First-principles data

- tetragonal AgCd2BO4 [I-42m], wavelength: 355, thickness: 2000, diameter: 50, bias: 3, gap: HSE06, bands: semilocal, electron mobility: 174: AMSET (on r²SCAN's bands) (remark: with an input set by hand) μp in the photodiode 4.6 cm²/Vs